crystal	symmetry	case	functional	remark	result	expt.
InAlB3N5	#8	-	PET-OMAD-S (machine-learned potential)	-	transverse speed of sound in a polycrystal 5.416 km/s; elastic Debye temperature 889.4 K	-
In2TeSe	#1	As atom occupying a Se lattice site (site 3 of 4), substitution level 1/8	LDA	-	theoretical gap between filled and empty levels 0.000 eV	-
hcp Zn	P63/mmc	(0001) surface, 12.4 Å film	PBE+D3(BJ)	-	work function 4.05 eV	work function 4.26 eV ((0001) face, photoelectric)
Sr4In2PN	Amm2	(010) surface, 9.8 Å film	PBE	-	mean distance to the nearest neighbour 2.762 Å; distance between the film's outermost nuclei 8.754 Å; shortest distance between two atoms 2.358 Å	-
wurtzite CdTe	#186	(10-10) surface plane, d_slab = 4.0 Å	PBE	-	electron affinity 3.65 eV	CdTe (F-43m): electron affinity 4.4 eV (approximate value)
LaAlRu	Imma	neutral Al-on-Ru antisite, under +2.25% of biaxial strain in the (001) plane (on the ordered crystal's own axes), 24-atom cell, from the pure elements	MS2	doubtful: it includes the strain energy of another functional's geometry	formation energy 0.39 eV	-
Nb6CdIn	Pm-3	-	LDA	-	formation energy 0.05 eV per atom	-
4Hb-TaSe2	P63/mmc	sheet, 2 layers	r2SCAN	doubtful	work function 5.54 eV	-
Re2RbCsN4F4	#5	-	PBEsol	-	density 5.612 g/cm³; mean distance to the nearest neighbour 2.001 Å; lattice constant a 9.082 Å; lattice constant b 7.911 Å; lattice constant c 6.340 Å; β of the conventional cell 110.1 °	-
SnIn3Au2	#160	neutral Sn-on-In antisite (site 2 of 3), 24-atom supercell	PBEsol	-	mean outward shift of the defect site's first shell of neighbours 0.002 Å; largest shift of a host atom 0.023 Å	-
Sb2Se2Te	#160	sheet, 1-layer-thick film	PBE+D3(BJ)	-	cleavage energy 0.46 J/m²	-
AlGaO3	R32	neutral O vacancy (site 2 of 2), 40-atom cell	PBEsol	-	mean outward shift of the defect site's first shell of neighbours -0.097 Å; largest shift of a host atom 0.330 Å	-